Calculated properties

Compound & Space group & Case & Functional & Remark & Result \\
\hline
GaAlB$_{2}$N$_{4}$ & Amm2 & - & DFT-PBEsol & - & m$_{e}$* 0.50 m_0 \\
PbTiO$_{3}$ & Pm$\bar{3}$m & at the lattice parameters of PbWO$_{3}$ & TPSS & - & calculated minimum vertical band gap 1.708 eV \\
Al$_{3}$Ga$_{2}$As$_{5}$ & R3m & - & GFN1-xTB (tight binding) & - & V/N 22.6 Å^3/atom \\
Ti$_{4}$AsInN$_{2}$ & P$\bar{6}$m2 & - & DFT (LDA) & doubtful: it includes the strain energy of another functional's geometry & E$_{form}$ -1.60 eV per atom \\
ZnV$_{2}$O$_{6}$ & Amm2 & biaxially strained by +2% in the (001) plane & MACE-MPA-0 (machine-learned potential) & - & energy difference ΔE with respect to the unstrained lattice 5.932 meV per atom; mean biaxial stress (tension positive) 2.947 GPa \\
Cu2HgSiSeTe3 & Cm & - & BEEF-vdW & - & average DOS within approximately ±0.2 eV of the Fermi level 0.045 states/eV per atom \\
HfZrRu2As2 & P-4m2 & - & DFT (LDA) & - & calculated energy band gap 0.00 eV \\
NbMo$_{3}$Pd$_{8}$ & C2/m & - & DFT-r2SCAN & - & calculated energy band gap 0.00 eV \\
SrHSI & P6$_{3}$mc & - & MN15 & - & calculated minimum vertical band gap 5.709 eV \\
Cd$_{4}$SnS$_{5}$ & I4/mmm & external pressure of 1 GPa & DFT-PBEsol & - & frequency of the lowest Γ-point optical mode (negative values denote imaginary frequencies) 40.61 cm^-1 \\
BaMgSe2O6 & R-3 & - & SevenNet-0+D3(BJ) (machine-learned potential) & - & stiffness matrix element C44 14.29 GPa; Poisson's ratio (Voigt–Reuss–Hill average) 0.319; v$_{L}$ (polycrystal) 4.436 km s⁻¹; transverse elastic wave velocity in the polycrystal 2.287 km s⁻¹; Debye temperature Θ$_{D}$ from the average sound velocity 307.8 K \\
AgInSe & Cmcm & at the lattice parameters of KInSe & PET-MAD-S 1.6 (machine-learned potential) & - & frequency of the lowest Γ-point optical mode (negative values denote imaginary frequencies) -74.71 cm^-1 \\